DFT results

crystal  space group  system  theory  remark  equilibrium Ea for Nb-vacancy-assisted diffusion from the ground-state site, Nb-rich [eV]  Q (V_Nb mechanism, equilibrium, Si-rich, from the most stable site) [eV]
NbSi2  P6222  dissolved Fe, rich limits set by the pure elements or spontaneous vacancies, ignoring other compounds  optB86b-vdW on r2SCAN geometries  the same calculation in r2SCAN missed its lab check; this route is in doubt  9.16  6.45